Computed values

compound, case, theory, remark, result
AlF2I(a) → AlFI(a) + F(a) on RhAl(110)-Al/Rh, -, r2SCAN+rVV10//rev-vdW-DF2, the same calculation in rev-vdW-DF2 missed its lab check, transition-state energy relative to the gas-phase reactant -1.63 eV
"atomic F adsorbed on θ-TaN(0001), with a full layer of NH in the places of the next N", "coverage 1.12 per nm², reacted: HF (with H from the surface, unbound)", vdW-DF2, not checked against measurements; an idealized termination; other products may be lower, "reaction energy for chemisorption from the gas, with reaction at the surface (negative = exothermic) -3.40 eV"
NF3/Si(100)-(2×1) with OH and H on opposite ends of each dimer and every OH on the same side of the row, "coverage 0.85 per nm², intact", RPBE-D3//r2SCAN+rVV10, "not checked against measurements; at best metastable, as a reacted form is lower in r2SCAN+rVV10", adsorption energy (negative if bound) -0.07 eV
bare Pt(111) surface, "reaction aniline → C6H6N* + H* (by C-H scission), 1.07 nm² cell", RPBE//r2SCAN+rVV10, r2SCAN+rVV10 missed its lab check on barriers; its electronic state is in doubt, reaction barrier from the adsorbed state 1.60 eV; ETS relative to the separated reactants 1.41 eV
amorphous In2O3, "O atom (of a hydroxyl; neighbours In at 2.27 Å (which has 4 O), In at 2.32 Å (5 O), In at 2.34 Å (5 O); H at 0.993 Å; 0.99 Å from the defect) at interstitial H (charge -1; as a hydroxyl; nearest metals In at 2.6 Å, In at 2.7 Å, In at 2.8 Å, In at 2.8 Å and In at 3.1 Å)", r2SCAN ΔSCF, "a learned potential made the glass; it may ionize in a larger cell; metals trap two of the electrons, and in HSE06 such forms are almost never as stable as charge +1; includes a lasting rearrangement of the glass; without the cell's charged background, about 0.2 eV higher per unit of positive charge", core-electron binding energy shift ΔCEBE of O 1s from the O mean in the defect-free film 1.33 eV
"tetragonal (P42/nmc) HfO2 with Ca on 3.12% of the cation sites, compensating vacancies on 1.56% of the O sites and uncompensated vacancies on 1.56% of the O sites", "stress-free, one quasi-random Hf31CaO62 cell", r2SCAN+rVV10, "this method missed its lab check; the tetragonal cell is distorted, and is tetragonal only on average", relative energy with respect to the ferroelectric Pca2_1 phase 50.5 meV per formula unit
amorphous MoO3 with 4.1 OH/nm² (model of the native oxide on Mo), "tricarbonyl(1,3-cyclohexadiene)ruthenium adsorbed, 1.46 nm² cell", optB88-vdW//r2SCAN+rVV10, not checked against measurements; an electron probably moves on adsorption; one patch of a glass that a learned potential made, "adsorption energy for molecular (undissociated) adsorption, negative if favorable -1.22 eV"
amorphous In-Ga-Zn oxide (In:Ga:Zn = 10:1:1), "O atom (bonded to 4 In at 2.14 to 2.32 Å), defect-free, quenched sample 2", LAK on r2SCAN geometries, such values missed their lab check; a learned potential made the glass, ¹⁷O QCC (C_Q) 2.28 MHz